Relaxed structures from a DFT study of Pt on Si's site next to interstitial Na in Si (Fd-3m)

They can include metastable forms and reference structures, such as a clean host or a free molecule. Learned potentials proposed many of the starting structures, and made any amorphous part.

A periodic cell (NaPtSi255, charge -1), relaxed in HSE06:
257
Lattice="-10.8781 10.8781 10.8781 10.8781 -10.8781 10.8781 10.8781 10.8781 -10.8781" pbc="T T T"
Si 10.881 8.162 -8.162
Si 8.168 10.882 -8.162
Si 9.524 6.805 -6.798
Si 6.816 9.526 -6.796
Si 10.881 5.445 -5.439
Si 16.305 5.442 -5.437
Si 5.447 5.465 -5.436
Si 8.169 8.164 -5.435
Si 5.465 10.892 -5.431
Si 4.08 4.108 -4.078
Si 9.523 4.084 -4.083
Si 14.952 4.08 -4.081
Si 6.819 6.803 -4.065
Si 12.239 6.8 -4.074
Si 9.526 9.518 -4.068
Si 6.818 12.247 -4.076
Si 4.215 9.567 -3.943
Si 5.435 2.734 -2.723
Si 16.316 2.723 -2.725
Si 8.17 5.438 -2.712
Si 13.593 5.435 -2.714
Si 2.721 5.465 -2.711
Si 10.881 8.154 -2.706
Si 2.727 10.892 -2.693
Si 8.17 10.883 -2.708
Si 5.439 13.592 -2.719
Si 5.515 8.15 -2.643
Si 4.072 1.37 -1.367
Si 1.364 4.096 -1.355
Si 6.803 4.081 -1.355
Si 12.243 4.067 -1.356
Si 4.066 17.665 -1.378
Si 17.667 4.079 -1.35
Si 4.093 6.803 -1.339
Si 9.531 6.787 -1.341
Si 14.948 6.793 -1.349
Si 1.362 9.526 -1.342
Si 6.85 9.523 -1.308
Si 4.082 12.247 -1.34
Si 2.717 2.726 0
Si 8.158 2.714 0
Si 13.588 2.694 0.008
Si -0.002 5.442 0.012
Si 5.446 5.438 0.012
Si 10.881 5.412 0.016
Si 16.304 5.429 0.014
Si 2.723 8.164 0.011
Si 8.193 8.154 0.035
Si 13.59 8.151 0.012
Si -0.004 10.882 0.01
Si 5.449 10.883 0.012
Si 2.718 13.603 0.011
Si 0.004 16.313 -0.004
Si 5.427 16.316 -0.007
Si 2.716 19.032 -0.012
Si 12.279 1.281 1.377
Si 1.36 1.362 1.357
Si 6.779 1.369 1.357
Si 17.685 1.361 1.354
Si 9.54 4.03 1.382
Si -1.358 4.08 1.365
Si 4.075 4.084 1.365
Si 14.952 4.054 1.365
Si 1.36 6.805 1.366
Si 6.817 6.787 1.373
Si 12.238 6.78 1.37
Si -1.365 9.52 1.366
Si 4.09 9.518 1.368
Si 9.541 9.521 1.383
Si 1.36 12.238 1.366
Si 6.806 12.248 1.367
Si -1.355 14.958 1.362
Si 4.075 14.962 1.364
Si 1.358 17.678 1.355
Si -1.354 20.399 1.355
Si 10.786 -2.428 2.628
Si 13.668 -0.157 2.649
Si 5.428 -2.714 2.716
Si 2.717 0 2.716
Si 8.132 0.014 2.712
Si 10.894 2.635 2.736
Si 0.003 2.72 2.721
Si 5.428 2.725 2.721
Si 16.309 2.694 2.729
Si -2.725 5.435 2.725
Si 2.718 5.445 2.723
Si 8.174 5.412 2.723
Si 13.591 5.409 2.727
Si 10.888 8.149 2.73
Si -0.004 8.161 2.723
Si 5.451 8.154 2.723
Si -2.725 10.879 2.724
Si 2.723 10.878 2.722
Si 8.167 10.886 2.724
Si 0.001 13.598 2.723
Si 5.439 13.605 2.722
Si -2.708 16.32 2.718
Si 2.716 16.323 2.721
Si 9.481 -3.983 4.034
Si 14.94 1.281 4.038
Si 4.073 -4.073 4.079
Si 14.995 -3.984 4.125
Na 12.238 -3.923 4.08
Si 1.359 -1.358 4.08
Si 6.781 -1.352 4.077
Pt 12.237 -1.264 4.081
Si 9.534 1.282 4.121
Si -1.354 1.36 4.081
Si 4.073 1.36 4.079
Si 12.238 4.031 4.08
Si 1.359 4.083 4.08
Si 6.802 4.067 4.085
Si 17.673 4.067 4.074
Si -1.365 6.8 4.079
Si 4.084 6.8 4.081
Si 9.527 6.78 4.081
Si 14.948 6.78 4.079
Si 1.359 9.52 4.08
Si 6.809 9.519 4.08
Si -1.363 12.24 4.08
Si 4.082 12.24 4.079
Si -4.075 14.974 4.085
Si 1.36 14.961 4.08
Si 2.716 -2.717 5.443
Si 0.002 0 5.443
Si 5.429 0.004 5.443
Si 13.581 2.635 5.423
Si -2.71 2.725 5.438
Si 2.716 2.72 5.438
Si 8.165 2.694 5.431
Si 0 5.445 5.437
Si 5.443 5.435 5.435
Si 10.884 5.409 5.433
Si 16.301 5.412 5.436
Si 13.587 8.149 5.429
Si -2.733 8.154 5.436
Si 2.723 8.162 5.436
Si 8.17 8.151 5.432
Si -0.004 10.878 5.437
Si 5.444 10.879 5.435
Si -2.72 13.604 5.437
Si 2.718 13.598 5.436
Si 10.807 -5.424 5.511
Si 8.126 -2.701 5.462
Si 13.69 -2.428 5.532
Si 10.806 -0.155 5.511
Si 9.478 -6.81 6.839
Si 6.777 -4.076 6.805
Si 12.283 -3.983 6.837
Si 4.073 -1.358 6.805
Si 12.196 1.282 6.784
Si 1.359 1.362 6.802
Si 6.79 1.361 6.806
Si 14.935 4.03 6.777
Si -1.356 4.084 6.795
Si 4.077 4.08 6.794
Si 9.523 4.054 6.795
Si -4.098 6.787 6.787
Si 1.359 6.805 6.793
Si 6.808 6.793 6.79
Si 12.237 6.78 6.79
Si -1.371 9.518 6.791
Si 4.084 9.52 6.794
Si 9.538 9.516 6.779
Si -4.087 12.248 6.793
Si 1.359 12.238 6.793
Si 6.801 12.241 6.794
Si 9.423 -1.357 6.894
Si -2.727 5.438 8.147
Si 2.721 5.442 8.147
Si 8.171 5.429 8.146
Si 13.594 5.412 8.143
Si -5.474 8.154 8.124
Si -0.005 8.164 8.149
Si 5.454 8.159 8.143
Si 10.886 8.152 8.147
Si -2.731 10.883 8.147
Si 2.723 10.882 8.149
Si 8.189 10.882 8.128
Si 0.001 13.603 8.149
Si 10.886 -8.15 8.168
Si 8.136 -5.422 8.181
Si 5.423 -2.719 8.174
Si 10.855 -2.701 8.192
Si 2.715 0 8.164
Si 8.093 0.008 8.225
Si 0.002 2.726 8.159
Si 5.433 2.723 8.158
Si 10.887 2.694 8.152
Si 9.523 -9.515 9.516
Si 9.513 -4.076 9.54
Si 1.36 -1.359 9.529
Si -1.354 1.37 9.526
Si 4.074 1.363 9.521
Si 9.511 1.361 9.527
Si -4.084 4.081 9.515
Si 1.355 4.096 9.514
Si 6.808 4.079 9.509
Si 12.232 4.067 9.515
Si -1.374 6.803 9.498
Si 4.084 6.802 9.497
Si 9.527 6.793 9.509
Si -4.131 9.523 9.467
Si 1.357 9.526 9.502
Si 6.843 9.518 9.474
Si -1.363 12.247 9.499
Si 4.085 12.239 9.511
Si 6.754 -1.36 9.564
Si -2.796 8.15 10.802
Si 2.742 8.177 10.846
Si 5.504 10.886 10.813
Si 8.164 -8.155 10.88
Si 8.143 -2.719 10.894
Si 0.004 0.008 10.887
Si 5.408 0.004 10.91
Si -2.716 2.734 10.882
Si 2.711 2.728 10.87
Si 8.159 2.723 10.884
Si -0.002 5.465 10.871
Si 5.461 5.456 10.856
Si 8.174 8.159 10.864
Si -10.874 10.879 10.873
Si -5.451 10.883 10.868
Si -0.008 10.892 10.853
Si 4.174 9.521 12.144
Si -1.496 9.567 12.102
Si 6.789 -4.086 12.247
Si 1.359 1.375 12.245
Si 6.796 1.363 12.244
Si -1.361 4.108 12.237
Si 4.119 4.068 12.198
Si -4.1 6.803 12.225
Si 6.82 6.802 12.233
Si 1.315 6.895 12.2
Si -6.807 9.518 12.228
Si 4.059 -1.362 12.259
Si 2.791 5.453 13.527
Si 5.427 -2.727 13.606
Si 2.71 0.009 13.607
Si -0.002 2.745 13.597
Si 5.447 2.728 13.606
Si -2.728 5.465 13.596
Si 5.472 8.177 13.575
Si 1.359 -1.36 14.958
Si 6.788 -1.359 14.957
Si -1.354 1.375 14.957
Si 4.072 1.375 14.958
Si -4.084 4.096 14.953
Si 1.359 4.105 14.958
Si 0.009 0.009 16.308
Si 5.43 0.008 16.313
Si -2.728 2.728 16.309
Si 2.72 2.745 16.319
Si 4.056 -1.357 17.655
Si 1.36 1.375 17.671
Si 2.715 0.008 19.029
Si 1.359 -1.359 20.386

A periodic cell (NaPtSi255, charge +1), relaxed in DD-r2SCAN (8.5% exact exchange):
257
Lattice="-10.8755 10.8755 10.8755 10.8755 -10.8755 10.8755 10.8755 10.8755 -10.8755" pbc="T T T"
Si 8.157 10.851 -8.152
Si 9.527 6.797 -6.784
Si 6.795 9.501 -6.79
Si 12.238 9.507 -6.793
Si 9.517 12.204 -6.789
Si 6.74 14.81 -6.699
Si 5.438 5.445 -5.437
Si 10.893 5.443 -5.417
Si 8.159 8.15 -5.429
Si 5.433 10.85 -5.424
Si 10.88 10.859 -5.43
Si 8.168 13.521 -5.383
Si 9.522 4.089 -4.066
Si 14.962 4.082 -4.064
Si 6.797 6.796 -4.071
Si 4.069 9.502 -4.066
Si 9.519 9.505 -4.068
Si 12.261 6.798 -4.049
Si 6.788 12.19 -4.042
Si 5.436 2.723 -2.719
Si 10.88 2.73 -2.707
Si 8.158 5.443 -2.71
Si 13.634 5.441 -2.676
Si 5.435 8.151 -2.71
Si 10.884 8.154 -2.708
Si 8.159 10.849 -2.695
Si 5.436 13.591 -2.72
Si 2.722 16.317 -2.724
Si 9.516 1.362 -1.357
Si 6.798 4.078 -1.357
Si 4.076 6.794 -1.353
Si 9.521 6.798 -1.352
Si 4.074 12.237 -1.358
Si 9.514 12.229 -1.354
Si 6.794 14.95 -1.359
Si 1.363 14.965 -1.362
Si 17.684 4.044 -1.346
Si 12.246 4.081 -1.345
Si 6.794 9.502 -1.343
Si 2.73 2.696 0.005
Si 8.156 2.72 0.001
Si 13.577 2.684 0
Si 19.03 2.659 -0.011
Si 5.436 5.435 0.003
Si 10.882 5.44 0.005
Si 2.72 8.167 -0.003
Si 8.159 8.152 0.008
Si 0.017 10.921 -0.012
Si 5.437 10.879 0.001
Si 2.728 13.61 -0.003
Si 8.155 13.593 0.001
Si 0.005 16.321 -0.003
Si 0.007 21.729 -0.003
Si 16.343 5.342 0.089
Si 1.366 1.334 1.356
Si 12.22 1.338 1.364
Si 17.666 1.322 1.365
Si 6.796 1.359 1.358
Si 14.934 4.012 1.386
Si 4.079 4.072 1.358
Si 9.519 4.079 1.357
Si 1.382 6.798 1.36
Si 6.796 6.798 1.359
Si 12.245 6.797 1.36
Si 4.079 9.523 1.362
Si 9.519 9.516 1.362
Si -1.358 9.611 1.359
Si 6.797 12.236 1.361
Si 1.369 12.265 1.363
Si -1.355 14.969 1.359
Si 4.084 14.961 1.362
Si 1.364 17.673 1.36
Si -1.355 20.377 1.36
Si 5.439 -2.719 2.721
Si 2.725 -0.013 2.722
Si 8.154 0.002 2.719
Si 13.577 -0.027 2.719
Si 16.285 2.645 2.737
Si 0.011 2.68 2.731
Si 5.437 2.716 2.719
Si 10.878 2.72 2.715
Si 2.72 5.428 2.722
Si 8.159 5.444 2.71
Si 13.606 5.431 2.711
Si 5.436 8.16 2.716
Si 10.882 8.155 2.714
Si -2.719 10.936 2.729
Si 2.73 10.9 2.714
Si 8.157 10.876 2.718
Si 0.008 13.618 2.723
Si 5.442 13.6 2.72
Si -2.713 16.321 2.724
Si 2.724 16.318 2.72
Si 0.005 19.026 2.723
Si 0.044 8.235 2.801
Si 4.081 -4.077 4.081
Si 9.506 -4.079 4.081
Si 14.943 -4.079 4.086
Si 6.794 -1.355 4.079
Si 12.219 -1.372 4.081
Si 14.927 1.311 4.097
Si 4.074 1.359 4.078
Si 9.514 1.367 4.073
Si 1.349 4.071 4.074
Si 6.794 4.094 4.061
Si 12.241 4.078 4.075
Si -1.439 6.772 4.089
Si 4.076 6.801 4.073
Si 9.521 6.798 4.071
Si 6.798 9.516 4.077
Si -4.065 9.55 4.064
Si 1.402 9.576 4.133
Si 4.086 12.248 4.086
Si -1.351 12.273 4.09
Si -4.076 14.967 4.081
Si 1.369 14.966 4.088
Si 5.436 -5.437 5.44
Si 10.863 -5.437 5.443
Si 2.722 -2.722 5.443
Si 8.15 -2.715 5.439
Si 13.578 -2.722 5.45
Si 5.435 0.004 5.439
Si 10.874 0.007 5.431
Si 2.713 2.718 5.437
Si 8.159 2.747 5.413
Si 13.592 2.713 5.437
Si -0.031 5.417 5.425
Si 5.435 5.444 5.43
Si 10.883 5.441 5.428
Si 16.309 5.432 5.434
Si -2.746 8.168 5.441
Si 2.724 8.15 5.449
Si 8.158 8.153 5.429
Si 5.436 10.872 5.438
Si 10.88 10.865 5.426
Si -2.718 13.616 5.449
Si 2.722 13.602 5.448
Si 8.154 13.589 5.439
Si -0.012 10.903 5.457
Si 9.507 -6.8 6.8
Si 6.788 -4.072 6.797
Si 12.209 -4.078 6.811
Si 4.073 -1.358 6.801
Si 9.506 -1.342 6.787
Si 1.354 1.358 6.797
Si 6.788 1.407 6.76
Si 12.23 1.361 6.798
Si -1.37 4.063 6.807
Si 4.068 4.093 6.785
Si 9.519 4.09 6.787
Si 14.948 4.076 6.796
Si -4.088 6.792 6.798
Si 1.333 6.798 6.782
Si 6.797 6.799 6.79
Si 12.26 6.797 6.769
Si -1.368 9.521 6.796
Si 4.082 9.514 6.804
Si 9.522 9.506 6.785
Si -4.075 12.244 6.795
Si 1.362 12.248 6.812
Si 6.801 12.226 6.799
Si 13.6 -5.431 8.145
Si 8.169 0.078 8.1
Si 5.432 2.745 8.143
Si 10.881 2.738 8.149
Si 2.702 5.442 8.144
Si 8.159 5.445 8.149
Si 10.892 8.152 8.137
Si 8.158 10.855 8.146
Si 8.129 -5.447 8.156
Si 5.435 -2.713 8.163
Si 10.847 -2.696 8.167
Si 2.717 0.006 8.158
Si 13.59 0.002 8.157
Si -0.002 2.713 8.163
Si -2.725 5.435 8.156
Si -5.439 8.157 8.155
Si -0.012 8.156 8.152
Si 5.438 8.15 8.156
Si -2.722 10.882 8.156
Si 2.714 10.868 8.157
Si 5.431 13.577 8.16
Si 6.743 -1.212 9.415
Si 12.276 -6.856 9.463
Si 9.44 -4.05 9.504
Si 1.367 -1.359 9.521
Si 12.226 -1.351 9.521
Si 4.053 1.407 9.499
Si 9.518 1.392 9.508
Si 1.344 4.091 9.513
Si 6.794 4.094 9.509
Si -6.795 6.797 9.514
Si -1.37 6.799 9.514
Si 4.067 6.798 9.508
Si 9.527 6.798 9.503
Si -9.507 9.505 9.507
Si -4.078 9.516 9.513
Si 1.351 9.511 9.514
Si 6.799 9.504 9.514
Si -6.79 12.223 9.508
Si 4.076 12.218 9.52
Si 9.524 12.198 9.505
Si 4.147 -4.079 9.592
Si 10.919 -5.513 10.794
Si 2.731 -2.713 10.884
Si 7.965 -2.507 10.857
Si 0.003 -0.001 10.879
Si 5.412 0.073 10.858
Si 2.702 2.745 10.875
Si 8.157 2.744 10.871
Si -5.435 5.44 10.874
Si -0.013 5.444 10.875
Si 5.432 5.445 10.872
Si 8.163 8.15 10.871
Si -8.152 8.153 10.875
Si -2.726 8.156 10.874
Si 2.709 8.15 10.873
Si -5.434 10.871 10.875
Si -0.012 10.865 10.874
Si 5.432 10.853 10.874
Si 9.508 -6.884 12.234
Pt 6.789 -4.075 12.221
Na 9.459 -4.075 12.235
Si 4.068 -1.302 12.21
Si 1.348 1.378 12.23
Si 6.791 1.397 12.23
Si -1.368 4.083 12.234
Si 4.07 4.093 12.235
Si -4.081 6.798 12.235
Si 1.348 6.797 12.235
Si 6.797 6.798 12.235
Si -6.793 9.511 12.233
Si -1.37 9.511 12.236
Si 4.07 9.502 12.235
Si 5.476 -2.636 13.511
Si 7.949 -5.635 13.609
Si 2.707 0.03 13.594
Si -0.01 2.728 13.596
Si 5.432 2.742 13.596
Si -2.725 5.439 13.596
Si 2.709 5.444 13.598
Si -0.013 8.151 13.596
Si 5.432 8.15 13.598
Si 4.145 -4.079 14.881
Si 1.372 -1.362 14.939
Si -1.359 1.357 14.952
Si 4.076 1.376 14.95
Si -4.078 4.079 14.958
Si 1.351 4.084 14.956
Si 2.757 -2.722 16.271
Si 5.432 0.017 16.309
Si 2.714 2.727 16.313
Si 4.087 -1.363 17.658
Si 1.362 1.347 17.658
Si 4.082 4.081 17.667
Si 2.722 -0.007 19.022
Si -0.012 2.692 19.013

A periodic cell (NaPtSi255, net moment 1 μB), relaxed in DD-r2SCAN (8.5% exact exchange):
257
Lattice="-10.8755 10.8755 10.8755 10.8755 -10.8755 10.8755 10.8755 10.8755 -10.8755" pbc="T T T"
Si 10.878 8.158 -8.159
Si 8.165 10.878 -8.158
Si 9.521 6.801 -6.797
Si 14.948 6.801 -6.797
Si 6.814 9.524 -6.791
Si 10.878 5.442 -5.438
Si 16.304 5.441 -5.435
Si 5.451 5.452 -5.426
Si 8.167 8.16 -5.433
Si 5.467 10.886 -5.423
Si 4.08 4.095 -4.076
Si 9.52 4.083 -4.082
Si 14.949 4.078 -4.077
Si 6.819 6.8 -4.063
Si 12.235 6.797 -4.073
Si 9.523 9.518 -4.07
Si 6.818 12.247 -4.071
Si 4.219 9.56 -3.936
Si 5.436 2.727 -2.72
Si 16.31 2.72 -2.719
Si 8.17 5.435 -2.711
Si 13.591 5.434 -2.714
Si 2.73 5.451 -2.704
Si 10.879 8.155 -2.71
Si 2.733 10.887 -2.688
Si 8.169 10.879 -2.708
Si 5.439 13.593 -2.717
Si 5.518 8.145 -2.637
Si 4.07 1.367 -1.365
Si 1.361 4.089 -1.352
Si 6.799 4.082 -1.357
Si 12.236 4.069 -1.355
Si 14.947 6.792 -1.351
Si 4.067 17.668 -1.372
Si 17.66 4.076 -1.347
Si 4.093 6.8 -1.336
Si 9.527 6.792 -1.346
Si 1.365 9.524 -1.341
Si 6.85 9.522 -1.306
Si 4.085 12.247 -1.337
Si 0.003 -0.001 0
Si 2.717 2.723 0.002
Si 8.154 2.717 -0.001
Si 13.587 2.7 0.006
Si -0.002 5.44 0.01
Si 5.445 5.435 0.014
Si 10.879 5.424 0.009
Si 16.3 5.429 0.013
Si 2.723 8.16 0.012
Si 8.191 8.153 0.035
Si 13.59 8.153 0.008
Si -0.002 10.878 0.01
Si 5.448 10.879 0.014
Si 2.717 13.6 0.011
Si 0.002 16.31 -0.004
Si 5.424 16.311 -0.007
Si 2.715 19.03 -0.008
Si 12.239 1.312 1.368
Si 1.358 1.361 1.359
Si 6.775 1.371 1.353
Si 17.675 1.357 1.36
Si -1.361 4.078 1.364
Si 4.074 4.083 1.365
Si 9.524 4.056 1.369
Si 14.946 4.058 1.368
Si 1.359 6.801 1.366
Si 6.81 6.792 1.371
Si 12.236 6.787 1.366
Si -1.363 9.516 1.364
Si 4.086 9.518 1.368
Si 9.537 9.519 1.382
Si 1.359 12.236 1.366
Si 6.803 12.243 1.368
Si -1.356 14.954 1.359
Si 4.073 14.958 1.364
Si 1.358 17.673 1.355
Si -1.356 20.391 1.357
Si 10.763 -2.475 2.604
Si 5.426 -2.716 2.715
Si 16.341 -2.704 2.708
Si 13.608 -0.076 2.7
Si 2.716 0.001 2.718
Si 8.126 0.011 2.705
Si 0.002 2.72 2.72
Si 5.427 2.724 2.721
Si 10.88 2.68 2.724
Si 16.305 2.698 2.727
Si 2.718 5.442 2.722
Si 8.165 5.424 2.723
Si 13.589 5.421 2.724
Si -0.003 8.157 2.722
Si 5.445 8.155 2.723
Si 10.885 8.15 2.729
Si -2.72 10.874 2.722
Si 2.72 10.876 2.722
Si 8.162 10.88 2.724
Si 0 13.596 2.722
Si 5.437 13.6 2.721
Si -2.71 16.316 2.718
Si 2.716 16.318 2.72
Si 9.471 -4.013 4.046
Na 12.235 -3.981 4.079
Si 14.999 -4.014 4.112
Si 1.359 -1.359 4.079
Si 6.779 -1.352 4.073
Pt 12.236 -1.347 4.08
Si 9.526 1.311 4.084
Si 14.942 1.31 4.074
Si -1.354 1.361 4.079
Si 4.072 1.361 4.079
Si 1.359 4.081 4.079
Si 6.801 4.069 4.08
Si 12.234 4.051 4.079
Si 17.668 4.068 4.078
Si -1.365 6.797 4.078
Si 4.083 6.797 4.079
Si 9.522 6.787 4.081
Si 14.947 6.787 4.077
Si 1.359 9.517 4.079
Si 6.803 9.516 4.08
Si -1.361 12.237 4.078
Si 4.079 12.237 4.079
Si -4.072 14.965 4.081
Si 1.359 14.957 4.079
Si 2.716 -2.718 5.441
Si 0.002 0.001 5.44
Si 5.428 0.003 5.44
Si -2.709 2.724 5.437
Si 2.716 2.72 5.437
Si 8.163 2.699 5.431
Si 13.589 2.68 5.433
Si 0 5.442 5.435
Si 5.442 5.434 5.435
Si 10.88 5.421 5.434
Si 16.304 5.424 5.434
Si -2.727 8.155 5.434
Si 2.721 8.157 5.436
Si 8.164 8.153 5.434
Si 13.584 8.15 5.429
Si -0.002 10.876 5.436
Si 5.438 10.874 5.435
Si -2.718 13.599 5.437
Si 2.718 13.596 5.436
Si 8.142 13.594 5.432
Si 10.8 -5.455 5.514
Si 8.128 -2.703 5.45
Si 10.859 -0.076 5.455
Si 13.708 -2.477 5.555
Si 9.467 -6.824 6.846
Si 6.78 -4.075 6.803
Si 12.268 -4.016 6.844
Si 4.074 -1.36 6.8
Si 9.484 -1.364 6.831
Si 12.23 1.311 6.788
Si 1.36 1.361 6.799
Si 6.794 1.357 6.797
Si -1.356 4.083 6.793
Si 4.079 4.078 6.793
Si 9.523 4.058 6.79
Si 14.944 4.056 6.789
Si -4.092 6.792 6.787
Si 1.359 6.801 6.792
Si 6.805 6.792 6.791
Si 12.233 6.787 6.791
Si -1.368 9.517 6.79
Si 4.081 9.516 6.793
Si 9.523 9.515 6.791
Si -4.085 12.243 6.79
Si 1.359 12.236 6.792
Si 6.792 12.233 6.797
Si -2.727 5.435 8.144
Si 2.72 5.44 8.148
Si 8.169 5.429 8.145
Si 13.59 5.424 8.148
Si -5.473 8.153 8.123
Si -0.005 8.16 8.146
Si 5.448 8.157 8.146
Si 10.879 8.153 8.15
Si -2.73 10.879 8.144
Si 2.72 10.878 8.148
Si 8.167 10.878 8.146
Si 0.001 13.6 8.146
Si 10.881 -8.157 8.171
Si 8.134 -5.424 8.18
Si 5.426 -2.719 8.168
Si 10.863 -2.704 8.186
Si 2.716 -0.001 8.158
Si 8.133 0.004 8.18
Si 0.001 2.724 8.156
Si 5.437 2.72 8.154
Si 10.882 2.699 8.151
Si 9.516 -9.518 9.521
Si 9.51 -4.075 9.534
Si 1.361 -1.359 9.523
Si 6.781 -1.361 9.533
Si -1.352 1.367 9.523
Si 4.078 1.358 9.512
Si 9.516 1.357 9.519
Si -4.081 4.082 9.514
Si 1.357 4.09 9.51
Si 6.809 4.076 9.505
Si 12.233 4.069 9.513
Si -1.375 6.8 9.494
Si 4.083 6.8 9.499
Si 9.522 6.792 9.508
Si -4.131 9.523 9.464
Si 1.353 9.524 9.499
Si 6.813 9.515 9.5
Si -1.367 12.247 9.494
Si 4.078 12.233 9.514
Si -2.8 8.145 10.795
Si 2.73 8.172 10.847
Si -0.015 10.887 10.845
Si 8.156 -8.156 10.879
Si 8.146 -2.719 10.887
Si 0.004 0.004 10.881
Si 5.426 0.002 10.887
Si -2.718 2.727 10.877
Si 2.712 2.718 10.862
Si 8.159 2.72 10.877
Si -0.012 5.452 10.863
Si 5.46 5.452 10.854
Si 8.167 8.157 10.866
Si -5.451 10.879 10.866
Si 5.46 10.879 10.853
Si -1.5 9.56 12.094
Si 6.788 -4.083 12.242
Si 4.071 -1.361 12.243
Si 1.361 1.367 12.238
Si 6.801 1.358 12.236
Si -1.362 4.095 12.233
Si 4.126 4.051 12.187
Si -4.101 6.801 12.22
Si 6.813 6.8 12.23
Si 1.327 6.861 12.19
Si -6.805 9.517 12.228
Si 4.11 9.511 12.203
Si 2.794 5.42 13.52
Si 8.151 -5.442 13.598
Si 5.43 -2.723 13.599
Si 2.716 0.004 13.598
Si -0.005 2.729 13.59
Si 5.451 2.718 13.601
Si -2.732 5.453 13.584
Si 1.359 -1.359 14.954
Si 6.79 -1.359 14.953
Si -1.357 1.367 14.956
Si 4.075 1.367 14.952
Si -4.084 4.09 14.953
Si 1.359 4.076 14.954
Si 0.002 0.004 16.311
Si 5.432 0.004 16.309
Si 2.723 2.729 16.318
Si 4.056 -1.356 17.652
Si 1.357 1.367 17.671
Si 2.714 0.004 19.027
Si 1.357 -1.359 20.386
